Within DFT-LDA, CuNiRh6 (C2/m) is found to have a calculated energy band gap of 0.0 eV.

Within HSE06 hybrid DFT, BeCu2GeS4 (Fmm2) is found to have a calculated energy band gap of 1.7 eV.

InCo6Fe5 (Immm) was studied in DFT (PBEsol), where its calculated energy band gap equals 0.0 eV.

Within HSE06 hybrid DFT, Ni4PtFe2 (Imm2) is found to have a calculated energy band gap of 0.0 eV.

Al5CoRu5Mo (I-4m2) was studied in r2SCAN meta-GGA, where its calculated energy band gap equals 0.0 eV.

Within DFT-LDA, L12 Fe3Ge ((001) biaxial strain, ε∥ = +3%, ε⊥ = 0) is found to have a calculated energy band gap of 0.0 eV.

Within HSE06 hybrid DFT, Ag2SiS3 (P2_1/c) (+3% [010] uniaxial strain, lateral dimensions fixed) is found to have a calculated energy band gap of 2.5 eV.

C4H12Si (Pnma) was studied in r²SCAN+rVV10, where its calculated energy band gap equals 6.2 eV.

Within vdW-DF-cx, CuMgSTe (P4/mmm) is found to have a calculated energy band gap of 0.0 eV.

Within HSEsol, Al8N4P2SbAs (Cm) is found to have a calculated energy band gap of 0.0 eV.

Mo2TiS2Se4 (P3m1) ([1-100] axis strained uniaxially by -3%) was studied in DFT-LDA, where its calculated energy band gap equals 0.0 eV.

CoRh7 (Fm-3m) was studied in HSE06 hybrid DFT (remark: not the ground state), where its calculated energy band gap equals 0.0 eV.

Within HSE06 hybrid DFT, Cu2SiTe3 (Cm) (ordered variant in Imm2) is found to have a calculated energy band gap of 0.0 eV.

InPd4Mn2As (R-3m) was studied in HSE06 hybrid DFT, where its calculated energy band gap equals 0.0 eV.

Within WC, Au4B (R-3m) ((0001) biaxial strain, ε = -2.4%) is found to have a calculated energy band gap of 0.0 eV.

Within HSE06 hybrid DFT, Ta2TiVO8 (Cmmm) (remark: doubtful) is found to have a calculated energy band gap of 0.8 eV.